| crystal | symmetry | case | theory | remark | result |
|---|---|---|---|---|---|
| CuBe | P63/mmc | - | r²SCAN | - | formation energy -0.06 eV per atom |
| K4Pr2TeSe2S4 | P2 | gap: HSE06, wavelength: 589, thickness: 500 | r²SCAN with independent particles and HSE06's gap, where absorption reaches 1 per μm | 0.78 eV above the gap | photon energy at which absorption reaches 1 per μm 2.38 eV |